| compound | space group | method | result |
|---|---|---|---|
| trigonal AgWSbO6 | P-31c, no. 163 | r2SCAN meta-GGA | calculated band gap 0.8 eV |
| CaBi2S4 | Cmcm | r²SCAN+rVV10 | m_h* along c 0.32 m₀; effective mass of holes in the a direction 1.4 m₀; b-axis hole effective mass 1.6 m₀ |